DFT results

chalcopyrite copper gallium disulfide (No. 122) was studied in DFT (r2SCAN), where its mass per unit volume equals 4.41 g/cm^3, its formation energy with respect to competing phases equals -69 meV atom⁻¹ and its cohesive energy equals 3.86 eV atom⁻¹. In the lab, it shows a density of 4.29 g/cm³ (chalcopyrite).
BPt3 (No. 12) was studied in DFT (r2SCAN), where its mass per unit volume equals 17.91 g/cm^3, its formation energy with respect to competing phases equals 40 meV atom⁻¹, its cohesive energy equals 6.01 eV atom⁻¹ and its DOS(EF) equals 0.35 per eV per atom.
delafossite AgO2Rh (No. 166) was studied in DFT (r2SCAN), where its mass per unit volume equals 7.91 g/cm^3, its formation energy with respect to competing phases equals -1 meV atom⁻¹ and its cohesive energy equals 4.22 eV atom⁻¹.
Within r²SCAN+U, beta-MnO2 (P42/mnm) is found to have a mass per unit volume of 5.21 g/cm^3. Measurements on it find a density of 5.026 g/cm³ (pyrolusite, specific gravity).
Tl2UO4 (Cmce) was studied in DFT (r2SCAN), where its mass per unit volume equals 8.64 g/cm^3, its formation energy with respect to competing phases equals -10 meV atom⁻¹ and its cohesive energy equals 5.27 eV atom⁻¹.
Within r²SCAN+U, Tl2MoO6 (I-42m) is found to have a mass per unit volume of 7.90 g/cm^3.
Ru4Ta5Y (No. 123) (NM calculation) was studied in DFT (r2SCAN), where its mass per unit volume equals 13.54 g/cm^3, its cohesive energy equals 7.29 eV atom⁻¹ and its DOS(EF) equals 0.83 per eV per atom.
molybdenum dioxydibromide (No. 9) was studied in r²SCAN+D4, where its mass per unit volume equals 4.21 g/cm^3 and its formation energy with respect to competing phases equals -38 meV atom⁻¹.
Within DFT (r2SCAN), sinhalite (AlBMgO4) is found to have a mass per unit volume of 3.46 g/cm^3, a formation energy with respect to competing phases of -12 meV atom⁻¹ and a cohesive energy of 6.29 eV atom⁻¹. As measured, it has a density of 3.48 g/cm³ (sinhalite, specific gravity).
Th3CN2 (Immm) was studied in DFT (PBE), where its mass per unit volume equals 11.31 g/cm^3, its cohesive energy equals 7.35 eV atom⁻¹ and its DOS(EF) equals 0.41 per eV per atom.
Br9Cs3Sc2 (No. 194) was studied in r²SCAN+rVV10, where its mass per unit volume equals 4.19 g/cm^3, its formation energy with respect to competing phases equals -41 meV atom⁻¹ and its cohesive energy equals 3.79 eV atom⁻¹.
Within DFT (r2SCAN), Rb4SbTe11Zr6 (No. 6) is found to have a mass per unit volume of 5.10 g/cm^3, a cohesive energy of 4.07 eV atom⁻¹ and a DOS(EF) of 0.385 per eV per atom.
SrLaH5 (Cc) was studied in DFT (r2SCAN), where its mass per unit volume equals 4.18 g/cm^3, its formation energy with respect to competing phases equals 8 meV atom⁻¹ and its cohesive energy equals 3.16 eV atom⁻¹.
Within DFT (r2SCAN), GdPdTl (P-62m) is found to have a mass per unit volume of 11.45 g/cm^3, a formation energy with respect to competing phases of -38 meV atom⁻¹, a cohesive energy of 4.09 eV atom⁻¹ and a DOS(EF) of 0.55 per eV per atom.
LiPO3 (Ama2) was studied in r²SCAN+rVV10, where its mass per unit volume equals 2.08 g/cm^3 and its cohesive energy equals 5.20 eV atom⁻¹. Experiment gives LiPO3 (phase not stated) a density of 2.461 g/cm³.
BaNiSi (No. 62) was studied in DFT (r2SCAN), where its mass per unit volume equals 4.85 g/cm^3, its formation energy with respect to competing phases equals 54 meV atom⁻¹, its cohesive energy equals 4.26 eV atom⁻¹ and its DOS(EF) equals 0.42 per eV per atom.
Within DFT (r2SCAN), TiPd2Al7 (I4/mmm) is found to have a mass per unit volume of 4.53 g/cm^3, a formation energy with respect to competing phases of 14 meV atom⁻¹, a cohesive energy of 4.37 eV atom⁻¹ and a DOS(EF) of 0.32 per eV per atom.
Within DFT (r2SCAN), F6MgRbSc (No. 216) is found to have a mass per unit volume of 3.39 g/cm^3, a formation energy with respect to competing phases of 28 meV atom⁻¹ and a cohesive energy of 5.15 eV atom⁻¹.
KAgThCl6 (P-6) was studied in r²SCAN+rVV10, where its mass per unit volume equals 4.46 g/cm^3 and its cohesive energy equals 4.14 eV atom⁻¹.
B2CRh2Th (No. 139) was studied in DFT (r2SCAN), where its mass per unit volume equals 10.26 g/cm^3, its formation energy with respect to competing phases equals -35 meV atom⁻¹, its cohesive energy equals 6.88 eV atom⁻¹ and its DOS(EF) equals 0.18 per eV per atom.
magnesium thioaluminate (No. 227) was studied in DFT (r2SCAN), where its mass per unit volume equals 2.60 g/cm^3, its formation energy with respect to competing phases equals 19 meV atom⁻¹ and its cohesive energy equals 4.34 eV atom⁻¹.
BCu2Mg2Ni4 (No. 139) was studied in DFT (r2SCAN), where its mass per unit volume equals 6.73 g/cm^3, its cohesive energy equals 4.18 eV atom⁻¹ and its DOS(EF) equals 0.358 per eV per atom.
Within DFT (r2SCAN), URh2B2C (I4/mmm) is found to have a mass per unit volume of 10.73 g/cm^3, a formation energy with respect to competing phases of -21 meV atom⁻¹, a cohesive energy of 6.62 eV atom⁻¹ and a DOS(EF) of 0.27 per eV per atom.
Within r²SCAN+rVV10, MAB phase AlB2Mo2 (No. 65) is found to have a mass per unit volume of 7.26 g/cm^3, a formation energy with respect to competing phases of 24 meV atom⁻¹, a cohesive energy of 6.15 eV atom⁻¹ and a DOS(EF) of 0.37 per eV per atom.